We ran rev-vdW-DF2 on tetragonal intermetallic ZrAu4 in I4/m and found that its mean density of states in a window of roughly ±0.2 eV centred on EF is 0.392 states/eV per atom.